Calculated properties

| Crystal | Theory | Remark | Result |
|---|---|---|---|
| the reaction MoHCp2* → MoH(Cp)* + (Cp)* on Si-terminated hexagonal MoSi2(10-11) | harmonic transition-state theory on r2SCAN+rVV10//rev-vdW-DF2 | the same calculation in rev-vdW-DF2 missed its lab check on barriers; a stray imaginary mode, so a lower structure may lie near; the surface itself rearranges; no saddle was found on the path | log10 of the backward rate constant in s⁻¹ (300 °C, per site at unit coverages) 5.2 |
| SiCl2I2(ads) → SiClI2(ads) + Cl(ads) on Si-terminated tetragonal WSi2(112) | harmonic transition-state theory on rev-vdW-DF2 | this method missed its lab check on barriers; further bonds break past the saddle | log10 of the backward rate constant in s⁻¹ (300 °C, per site at unit coverages) 1.4; log10 of the reaction probability per collision from the gas (300 °C) 0.0 |